orthorhombic Sr₂SnO₄ (strontium orthostannate) in Cmce, S interstitial (Sᵢ); r2SCAN, against HSE06's band edges; donor transition level below the conduction band minimum 2.80 eV; acceptor level above the VBM 3.51 eV; depth of the defect's deepest level from the nearer band edge 1.81 eV
orthorhombic MgS₃Zn₂ in Cmc2₁, Li interstitial (Liᵢ); a hydrogen-like model (on r2SCAN's band mass) (remark: a hydrogen-like estimate); donor transition level below the conduction band minimum 0.05 eV; depth of the defect's deepest level from the nearer band edge 0.05 eV
tetragonal Cd₃Te₄Zn in I4̄2m, Ni interstitial (Niᵢ); r2SCAN, against HSE06's band edges; donor transition level below the conduction band minimum 0.60 eV; depth of the defect's deepest level from the nearer band edge 0.60 eV
WMoO6 in Amm2, Zr on Mo's site; r2SCAN, against HSE06's band edges; donor transition level below the conduction band minimum 1.41 eV; acceptor level above the VBM 1.32 eV; depth of the defect's deepest level from the nearer band edge 1.32 eV
orthorhombic In₂O₆W in P2₁2₁2₁, F interstitial (Fᵢ); r2SCAN, against HSE06's band edges; donor transition level below the conduction band minimum 2.18 eV; acceptor level above the VBM 2.01 eV; depth of the defect's deepest level from the nearer band edge 2.01 eV
orthorhombic ZnGeO₃ (zinc metagermanate) in Pnma, Li substituting for Zn (Li_Zn); r2SCAN, against HSE06's band edges; donor transition level below the conduction band minimum 3.40 eV; depth of the defect's deepest level from the nearer band edge 0.67 eV; acceptor level above the VBM 0.67 eV
monoclinic Mg₃SSe₂ in Cc, Mo substituting for Mg (Mo_Mg); r2SCAN+rVV10, against HSE06's band edges; donor transition level below the conduction band minimum 1.60 eV; acceptor level above the VBM 3.12 eV; depth of the defect's deepest level from the nearer band edge 1.60 eV
monoclinic SSc₂Se₂ in C2/m, Cu interstitial (Cuᵢ); a hydrogen-like model (on r2SCAN's band mass) (remark: a hydrogen-like estimate); donor transition level below the conduction band minimum 0.01 eV; depth of the defect's deepest level from the nearer band edge 0.01 eV
rhombohedral AlLu₃O₆ in R3̄, Na interstitial (Naᵢ); r2SCAN, against HSE06's band edges; donor transition level below the conduction band minimum 0.55 eV; depth of the defect's deepest level from the nearer band edge 0.55 eV
MgTiN2 in R-3m, Cr on Ti's site; r2SCAN, against HSE06's band edges; donor transition level below the conduction band minimum 0.94 eV; acceptor level above the VBM 0.34 eV; depth of the defect's deepest level from the nearer band edge 0.34 eV
hexagonal O₈Ti₃Zn₂ in P6₃mc, Sc substituting for Ti (Sc_Ti); r2SCAN, against HSE06's band edges; donor transition level below the conduction band minimum 3.33 eV; acceptor level above the VBM 0.71 eV; depth of the defect's deepest level from the nearer band edge 0.71 eV
CdI2-type SiS2 in P-3m1, As on Si's site; r2SCAN+rVV10, against HSE06's band edges; donor transition level below the conduction band minimum 1.27 eV; acceptor level above the VBM 1.36 eV; depth of the defect's deepest level from the nearer band edge 0.95 eV
orthorhombic Y2Mo3O12 in Pbcn, Cu on Y's site; r2SCAN, against HSE06's band edges; donor transition level below the conduction band minimum 4.74 eV; acceptor level above the VBM 2.27 eV; depth of the defect's deepest level from the nearer band edge 2.27 eV
tetragonal Hf₃O₈Ti in I4̄2m, Sc substituting for Hf (Sc_Hf); r2SCAN, against HSE06's band edges; donor transition level below the conduction band minimum 4.15 eV; depth of the defect's deepest level from the nearer band edge 1.00 eV; acceptor level above the VBM 1.00 eV; classical capture barrier 0.98 eV; photon energy at the acceptor emission maximum 2.63 eV
AlTaO4 in C2/m, interstitial Cu; r2SCAN, against HSE06's band edges; donor transition level below the conduction band minimum 0.95 eV; acceptor level above the VBM 4.80 eV; depth of the defect's deepest level from the nearer band edge 2.02 eV
tetragonal Al₂GeMgN₄ in I4̄2m, Na interstitial (Naᵢ); r2SCAN, against HSE06's band edges; donor transition level below the conduction band minimum 0.50 eV; acceptor level above the VBM 4.21 eV; depth of the defect's deepest level from the nearer band edge 0.50 eV